Calculated properties

Ti5Si3 (P63/mcm), C substituting for Si, 1 in 12 / HSE06 / density of states within about 0.4 eV of the Fermi level: 0.426 states/eV per atom